DFT results

- the reaction HCOOH* → CHOH* + O* on Ru(0001) precovered with 1.3 chd per nm², 1.59 nm² cell, chd: 1,3-cyclohexadiene: optB88-vdW//rev-vdW-DF2 (remark: the same calculation in rev-vdW-DF2 missed its lab check on clean surfaces' barriers; the search may have missed a lower arrangement of the layer; any barrier to entering the layer is left out) ETS − E(gas-phase reactant) -0.17 eV
- AlI3 adsorbed on Al-terminated Ni2Al3(10-11): rev-vdW-DF2 (remark: some starts fell apart, so it may be short-lived) ΔZPE_ads 0.01 eV, net Bader charge of the adsorbate -1.21 e, adsorption-induced work function change at a coverage of one adsorbate per 1.21 nm² 0.70 eV, top harmonic vibrational frequency of the adsorbed species 368 cm-1